Relaxed structures from a DFT study of the aqueous cleavage of the Si-H bond of SiH(SiH3)F-H (a cluster model of silicon) by water; 3 further explicit waters

They can include metastable forms and fragments. Learned potentials proposed many of the starting structures.

The reactants' complex (1 F, 13 H, 4 O and 2 Si atoms, singlet), relaxed in B3LYP-D4 in a continuum of water:
20
pbc="F F F"
F -0.149 -2.106 -3.026
Si -0.512 -1.279 -1.626
Si -0.518 -2.916 0.054
H -1.823 -0.68 -1.953
O -1.042 0.126 0.42
O 1.88 2.577 0.523
O -0.605 2.63 -0.669
O 1.102 0.415 2.017
H 0.587 -0.294 -1.558
H -0.268 -4.269 -0.515
H 0.545 -2.632 1.054
H -1.829 -2.941 0.752
H -0.873 1.742 -0.334
H -1.853 -0.042 0.924
H 1.485 1.189 1.532
H 2.002 3.392 1.032
H -0.57 2.535 -1.633
H 1.017 2.692 0.052
H -0.3 0.173 1.084
H 1.725 -0.313 1.87

The products' complex (1 F, 13 H, 4 O and 2 Si atoms, singlet), relaxed in B3LYP-D4 in a continuum of water:
20
pbc="F F F"
F -0.763 1.026 3.297
Si -0.832 0.123 1.933
Si -2.403 1.153 0.52
H -1.431 -2.797 -0.135
O 2.072 -0.012 -2.326
O 1.459 1.873 -0.459
O 1.622 -1.951 -0.422
O 0.663 0.07 1.27
H -1.156 -1.242 2.396
H -3.74 1.182 1.169
H -1.968 2.546 0.238
H -2.497 0.405 -0.759
H 3.004 -0.03 -2.591
H 1.961 -0.78 -1.713
H 0.733 2.428 -0.783
H 1.695 1.276 -1.216
H 0.862 -2.505 -0.662
H -1.504 -2.245 -0.654
H 1.267 -1.33 0.253
H 0.955 0.809 0.646

An intermediate (1 F, 13 H, 4 O and 2 Si atoms, singlet), relaxed in B3LYP-D4 in a continuum of water:
20
pbc="F F F"
F 0.672 -0.597 3.965
Si 0.553 -0.861 2.295
Si -0.303 1.215 1.606
H 1.978 -1.147 2.027
O 0.457 -1.386 0.103
O -1.976 -1.248 -1.119
O 1.719 0.352 -1.651
O -0.871 0.737 -2.659
H -0.367 -2.017 2.332
H 0.602 1.851 0.611
H -1.635 1.051 0.966
H -0.457 2.156 2.749
H 2.108 1.117 -1.197
H 0.984 -0.814 -0.503
H 0.059 0.681 -2.342
H -2.625 -0.868 -0.507
H 2.403 0.043 -2.265
H -1.69 -0.493 -1.691
H -0.453 -1.404 -0.293
H -1.159 1.633 -2.428

An intermediate (1 F, 13 H, 4 O and 2 Si atoms, singlet), relaxed in B3LYP-D4 in a continuum of water:
20
pbc="F F F"
F 2.397 2.248 1.479
Si 1.163 1.007 1.193
Si -0.612 2.535 1.464
H 1.657 0.225 2.361
O -1.537 -0.143 -1.396
O 0.939 -2.474 -0.368
O -0.088 -0.353 0.798
O -0.335 -2.053 -2.457
H 1.716 0.753 -0.166
H -1.262 2.819 0.149
H -1.687 1.971 2.334
H -0.236 3.857 2.043
H -1.027 -0.147 -0.525
H -1.36 0.719 -1.805
H 1.896 -2.344 -0.464
H 0.263 -2.314 -1.609
H -0.636 -0.614 1.554
H 0.597 -1.678 0.154
H -0.9 -1.226 -2.104
H -0.949 -2.787 -2.636
